Calculated properties

Si(100) slab with F surface coverage of 6.8 atoms per square nanometre, built from the bare p(2×2) surface with buckled dimers, removal of one surface atom as SiF2(g), 1.18 nm² cell by rev-vdW-DF2//r²SCAN+rVV10 (remark: not checked against measurements; an upper bound) => E_removal (easiest site found, any ligands from the surface) 4.12 eV
(0001)-oriented GaN with OH (θ = 0.75) and H2O (θ = 0.25) preadsorbed on separate top Ga atoms, plus HCl adsorbed at an areal density of 3.8 × 10¹⁴ cm⁻², removal of one surface atom as GaCl3(g), 1.05 nm² cell by RPBE//r²SCAN+rVV10 (remark: not checked against measurements; a rebuilt layer, which a real surface needn't reach; an upper bound; the polar slab has an unscreened field; the starting surface has a lower form) => E_removal (easiest site found, any ligands from the surface) 2.17 eV